crystal; symmetry; case; experimental value; theory; remark; result
RbAuC2; P4/mmm; -1.5% uniaxial strain along [001]; -; WC; -; volume 25.3 Å3/atom
Ti3Cu2; I4/mmm; -; -; LDA; -; mean density of states in a window of roughly ±0.2 eV centred on EF 0.996 states/eV per atom
ZrMg2Ga; I4/mmm; -; -; r2SCAN; -; "mean density of states in a window of roughly ±0.2 eV centred on EF 0.875 states/eV per atom; ⟨vF⟩ 3.686 10⁵ m/s"
Hf2ZrSe4Te2; P3m1; P = 3 GPa; -; mBEEF; -; calculated energy gap 0.00 eV
CsKH2; R3m; -; -; PBEsol+D4; -; θD from elastic constants 194.3 K
Heusler Co2MnGa; Fm-3m; +1.5% uniaxial strain along [111]; unstrained Co2MnGa (L21, Fm-3m): saturation moment per atom = 1.01 μB (spontaneous magnetisation at 4.2 or 5 K); r2SCAN; -; magnetic moment per atom 1.11 μ_B/atom
Cd3Al2Te6; R3; -; -; PBEsol; -; volume 33.2 Å3/atom
La3YSc2Se3S3; Cm; on the lattice of La3YLu2Se3S3; -; HSE06; -; calculated energy gap 0.00 eV
Y3Ni2Ag; P4/mmm; -; -; PBEsol; -; formation energy -0.35 eV per atom
AgCuCdGeSe4; I-4; -; -; PET-OMat-S (machine-learned potential); -; formation energy -0.32 eV per atom
CNH6F; R3m; +0.5% isotropic strain within the (0001) plane; -; rVV10; without LO-TO splitting; highest phonon wavenumber at q = 0 (without LO–TO splitting) 3049 cm^-1
AuAg4In; P3m1; -; -; LDA; doubtful; mean density of states in a window of roughly ±0.2 eV centred on EF 0.271 states/eV per atom
CsVAs2; Fd-3m; -; -; r2SCAN; -; "calculated density 3.837 g/cc; average nearest-neighbor distance 2.791 Å; lattice parameter along the a axis 10.49 Å; average nearest-neighbor distance at the 2-coordinate As site 2.272 Å"
VTa3Nb2C6; P3m1; with the lattice vectors of HfTa3Nb2C6; -; optB88-vdW; -; mean density of states in a window of roughly ±0.4 eV centred on EF 0.412 states/eV per atom
K2Mg2AsP; P21/m; (2,2) superlattice; -; PET-OMAD-S (machine-learned potential); -; "VRH shear modulus G 19.18 GPa; modulus of elasticity (Hill average) 47.00 GPa; Hill-averaged Poisson ratio 0.225; longitudinal acoustic velocity (polycrystalline average) 4.621 km s⁻¹; polycrystalline transverse sound velocity 2.752 km s⁻¹; θD from elastic constants 308.4 K"
CdAsP; I212121; -; -; WC; -; calculated energy gap 0.42 eV
Ca4AsSbO; I4mm; -0.8% isotropic strain within the (100) plane; -; r2SCAN; -; volume 24.0 Å3/atom
Li2HgBr4; I-42m; P = 1.5 GPa; -; PBEsol; -; total (electronic + ionic) dielectric constant 6.8
Ga2SSe2; Imm2; -; -; LDA; -; calculated minimum direct band gap 1.196 eV
Li2AuI; Fm-3m; -; -; SevenNet-l3i5 (machine-learned potential); -; softest optical mode frequency at q = 0 (negative if unstable) -64.87 cm^-1
Hf4ZrN4; I4/m; -; -; HSE06; -; volume 12.9 Å3/atom
Sc4Bi3SbSe4; I4mm; -; -; PET-OMat-S (machine-learned potential); -; bulk modulus 50 GPa
SbLaO3; R3m; -; -; PBEsol+SOC; -; conduction-band effective mass 0.80 m_0
Ca2AlTaO6; Fm-3m; -; -; HSE06; -; formation energy -3.13 eV per atom